FeAs4 (C2/m), (010) surface, 11.2 Å film by DFT-HSE06 -> E_vac − E_VBM 5.19 eV
InAl2N3 (Imm2), (100) surface, 9.6 Å film by TPSS -> E_vac − E_VBM 5.26 eV
(11-20) LiLuTe2 surface (R-3m, #166), 14.7 Å film by DFT-PBEsol -> E_vac − E_VBM 4.74 eV
(100) FrAuSe surface (Cmcm, #63), 3.6 Å film by DFT-HSE06 -> E_vac − E_VBM 4.24 eV
La5PSb4 (I4/mmm), (100) surface, 9.0 Å film by HSEsol -> E_vac − E_VBM 3.68 eV
NaCaCoH6 (F-43m), (110) surface, 7.3 Å film by DFT-r2SCAN -> E_vac − E_VBM 4.94 eV
(010) RbInP surface (C2/m, #12), 4.2 Å film by r2SCAN+rVV10+SOC -> E_vac − E_VBM 2.25 eV
(11-20) LiBaP surface (P6_3/mmc, #194), 9.0 Å film by DFT-PBEsol -> E_vac − E_VBM 2.87 eV